First-principles data

1. rhombohedral ordered Ge0.1Sn0.9 (R3m, #160), under biaxial strain of +1.5% in the (0001) plane: DFT-PBEsol atomic volume 34.4 Å³ per atom
2. trigonal Pd9CdIn2 (P-3m1, #164): DFT-PBEsol atomic volume 15.6 Å³ per atom
3. Nb2MoRu9 (P-3m1): r²SCAN-L atomic volume 14.6 Å³ per atom
4. Ba4Sn2SeS7 (P1): HISS atomic volume 30.6 Å³ per atom
5. trigonal RaMgPH (P3m1, #156), under biaxial strain of +0.5% in the (0001) plane: DFT-HSE06 atomic volume 22.7 Å³ per atom
6. monoclinic Te4AsP3Se2 (Cm, #8): vdW-DF-cx atomic volume 25.2 Å³ per atom
7. ZrAu2CuZn2 (C2/m): AM05 atomic volume 15.9 Å³ per atom
8. orthorhombic Y2ScInN4 (Cmmm, #65), under uniaxial strain of -2% in the [010] direction: DFT-HSE06 atomic volume 13.2 Å³ per atom